First-principles data

Within r2SCAN meta-GGA, Sr3GaSn3 [C2/m] is found to have a field gradient Vzz (Ga) of 0.94 ×10²¹ V/m², a field gradient's asymmetry (Ga) of 0.52, a quadrupole coupling size (Ga) of 3.87 MHz and a highest NQR line (Ga) of 2.02 MHz.